{"compound": "monoclinic InN3Sc2", "space_group": "C2/m", "method": "PBEsol", "min. Sc–1NN distance [Å]": 2.215, "maximum distance from Sc to its first-shell neighbors [Å]": 2.289}